Formula, Space group, Theory, Remark, net magnetic moment μ [μ_B/atom]
RbReN3Cl5, P-1, r2SCAN+rVV10, -, 0.00
WOCl4, I4, r²SCAN, -, 0.00
MnTiI2Cl2, C2/c, r2SCAN+U+rVV10, the magnetic order is undecided, 0.00
K3Co4O8, P4mm, r2SCAN+U, -, 0.01